{"compound": "reaction Ru(EtCp)(dmpd)* → Ru(CH3C(CH)CHC(CH2)CH3)(EtCp)* + H* on Ru(0001) precovered with 0.6 dmpd per nm²", "system": "1.59 nm² cell, dmpd: 2,4-dimethylpentadienyl", "method": "rev-vdW-DF2", "remark": "this method missed its lab check on clean surfaces' barriers; any barrier to entering the layer is left out", "transition-state energy relative to the gas-phase reactant [eV]": -0.78}
{"compound": "conversion of the ring species cyclo[CH(CH3)CH2CH2CH2CH2]* to cyclo[C(CH3)CH2CH2CH2CH2]* with release of H* onto Rh(111)", "method": "RPBE//rev-vdW-DF2", "transition-state energy relative to the gas-phase reactant [eV]": 1.56}
{"compound": "HCOOH* → HCO* + OH* on Mo(110) precovered with 5.3 Cl atoms/nm²", "system": "periodic surface cell of 1.12 square nanometres", "method": "optB88-vdW//rev-vdW-DF2", "remark": "the same calculation in rev-vdW-DF2 missed its lab check on clean surfaces' barriers; the layer rearranges into a higher form than its reference, and a lower one may exist; any barrier to entering the layer is left out", "transition-state energy relative to the gas-phase reactant [eV]": -0.79}
{"compound": "cleavage of adsorbed SiI2 into adsorbed SiI and one I adatom on the Si-terminated (021) face of TiSi2 in the C49 structure (lattice constants ordered a < c < b)", "method": "optB88-vdW//rev-vdW-DF2", "remark": "the same calculation in rev-vdW-DF2 missed its lab check; the saddle has no imaginary mode on a rigid slab", "transition-state energy relative to the gas-phase reactant [eV]": -2.27}
{"compound": "ScCl3* decomposition to ScCl2* + Cl* over Al/Sc-terminated Al3Sc(111) with 10.3 atoms/nm² of predeposited scandium", "system": "periodic surface cell of 1.16 square nanometres", "method": "RPBE//rev-vdW-DF2", "transition-state energy relative to the gas-phase reactant [eV]": -2.92, "transition-state energy relative to that on the clean surface, both referenced to the gas phase [eV]": -1.81}
{"compound": "surface reaction SiCl3N(C(CH3)(NCH3))(CH3)(ads) → SiCl2N(C(CH3)(NCH3))(CH3)(ads) + Cl(ads) on RhSi(011) (MnP structure, Si termination, b < a < c)", "method": "RPBE//rev-vdW-DF2", "remark": "the saddle is mainly another motion than the bond's breaking", "transition-state energy relative to the gas-phase reactant [eV]": 0.93}
{"compound": "reaction O2* → 2 O* on Ir(111) precovered with 1.9 (MeCp) per nm²", "system": "periodic surface cell of 1.61 square nanometres", "method": "RPBE//rev-vdW-DF2", "remark": "any barrier to entering the layer is left out", "transition-state energy relative to the gas-phase reactant [eV]": -0.84}
{"compound": "reaction Ni(CO)4* → Ni(CO)3* + CO* on Al/Ni-terminated NiAl(110) precovered with 3.2 CH3 per nm²", "system": "periodic surface cell of 0.94 square nanometres", "method": "RPBE//rev-vdW-DF2", "transition-state energy relative to the gas-phase reactant [eV]": -0.18}